Simulation summary

Rb2PtSe2 (Immm), +1.2% biaxial strain in the (100) plane / PBEsol / calculated direct band gap: 1.548 eV